Calculated properties

compound, space group, functional, result
BaCa2Sb2, P-3m1, r2SCAN+rVV10, electron density of states mass 1.3 m_e; effective density of conduction states at 300 K 3.9e+19 per cm³; distance to the next conduction band 1.05 eV; hole mass 0.91 m_e; hole density of states mass 1.2 m_e; effective density of valence states at 300 K 3.4e+19 per cm³
C13H9NO4, P-1, r2SCAN+rVV10, electron density of states mass 15 m_e; effective density of conduction states at 300 K 1.5e+21 per cm³; distance to the next conduction band 0.00 eV; hole mass 3.8 m_e; hole density of states mass 5.7 m_e; effective density of valence states at 300 K 3.4e+20 per cm³
K5AuO2Te, P4/mmm, r2SCAN+rVV10, electron density of states mass 1.5 m_e; effective density of conduction states at 300 K 4.8e+19 per cm³; distance to the next conduction band 2.21 eV; hole mass 3.4 m_e; hole density of states mass 5.3 m_e; effective density of valence states at 300 K 3.1e+20 per cm³
K2Ru3O8, C2/m, DFT-r2SCAN, electron density of states mass 9.1 m_e; effective density of conduction states at 300 K 6.8e+20 per cm³; distance to the next conduction band of its spin 0.01 eV; hole mass 5.6 m_e; hole density of states mass 9.6 m_e; effective density of valence states at 300 K 7.4e+20 per cm³